Crystal & Space group & Theory & Result \\
\hline
CsPbIBr$_2$ & P4/mbm, no. 127 & r2SCAN+rVV10 & DOS-weighted average of E − E$_{VBM}$ over occupied I 5p states -1.91 eV; 4p-projected electron count per Br site in the occupied bands 5.5; DOS-weighted average of E − E$_{VBM}$ over occupied Br 4p states -2.19 eV \\
AgInSnSe$_3$ & Cmcm, no. 63 & r2SCAN+rVV10 & DOS-weighted average of E − E$_{VBM}$ over occupied Sn 5s states -6.31 eV; 5p-projected electron count per Sn site in the occupied bands 1.9; 4p-projected electron count per Se site in the occupied bands 4.6; DOS-weighted average of E − E$_{VBM}$ over occupied Se 4p states -2.80 eV \\
CuAlTeS & Cc & r²SCAN & DOS-weighted average of E − E$_{VBM}$ over occupied Te 5p states -3.09 eV; 3p-projected electron count per S site in the occupied bands 4.8; DOS-weighted average of E − E$_{VBM}$ over occupied S 3p states -4.57 eV \\
Ba$_3$SnS$_5$ & I4/mcm, no. 140 & r2SCAN+rVV10 & DOS-weighted average of E − E$_{VBM}$ over occupied S 3p states -2.15 eV \\
CsPuVSe4 & P21/m & r2SCAN+rVV10 & DOS-weighted average of E − E$_{VBM}$ over occupied V 3d states -2.65 eV; 4p-projected electron count per Se site in the occupied bands 4.5; DOS-weighted average of E − E$_{VBM}$ over occupied Se 4p states -2.88 eV \\
Cs$_2$SnIBr$_3$ & I4mm, no. 107 & r2SCAN+rVV10 & DOS-weighted average of E − E$_{VBM}$ over occupied I 5p states -2.27 eV; 4p-projected electron count per Br site in the occupied bands 5.5; DOS-weighted average of E − E$_{VBM}$ over occupied Br 4p states -3.33 eV \\
Ca$_2$SnTe$_4$ & Pnma, no. 62 & r2SCAN+rVV10 & DOS-weighted average of E − E$_{VBM}$ over occupied Te 5p states -1.55 eV \\
Na$_2$CdThS$_4$ & P2/m, no. 10 & r²SCAN & DOS-weighted average of E − E$_{VBM}$ over occupied S 3p states -1.66 eV \\
AgAsS & Pnma, no. 62 & r²SCAN & DOS-weighted average of E − E$_{VBM}$ over occupied S 3p states -3.87 eV \\
BiHgTeI & P3m1 & r2SCAN+rVV10 & DOS-weighted average of E − E$_{VBM}$ over occupied Te 5s states -10.65 eV; 5p-projected electron count per Te site in the occupied bands 4.3; DOS-weighted average of E − E$_{VBM}$ over occupied Te 5p states -2.25 eV; 5p-projected electron count per I site in the occupied bands 5.3; DOS-weighted average of E − E$_{VBM}$ over occupied I 5p states -2.25 eV \\
Rb₆US₆ & R3̄ & r2SCAN+rVV10 & DOS-weighted average of E − E$_{VBM}$ over occupied S 3p states -1.15 eV \\
CuAlCr$_4$Se$_8$ & F-43m, no. 216 & r²SCAN & DOS-weighted average of E − E$_{VBM}$ over occupied Se 4p states -3.14 eV \\
Cs$_2$AgAcI$_6$ & P-3m1, no. 164 & r2SCAN+rVV10 & DOS-weighted average of E − E$_{VBM}$ over occupied Ac 5f states -2.24 eV; 5p-projected electron count per I site in the occupied bands 5.4; DOS-weighted average of E − E$_{VBM}$ over occupied I 5p states -1.62 eV \\
Ba$_2$CrPaS$_6$ & P2$_1$/c, no. 14 & r²SCAN & DOS-weighted average of E − E$_{VBM}$ over occupied Pa 5f states -1.36 eV; 3p-projected electron count per S site in the occupied bands 4.8; DOS-weighted average of E − E$_{VBM}$ over occupied S 3p states -1.97 eV \\
BaLa$_2$MnS$_5$ & I4/mcm, no. 140 & r²SCAN & DOS-weighted average of E − E$_{VBM}$ over occupied Mn 3d states -2.51 eV; 3p-projected electron count per S site in the occupied bands 4.9; DOS-weighted average of E − E$_{VBM}$ over occupied S 3p states -2.35 eV \\
K$_2$Cr$_2$NpS$_6$ & C2/m, no. 12 & r²SCAN & DOS-weighted average of E − E$_{VBM}$ over occupied Np 5f states -0.54 eV; 3p-projected electron count per S site in the occupied bands 4.7; DOS-weighted average of E − E$_{VBM}$ over occupied S 3p states -2.50 eV \\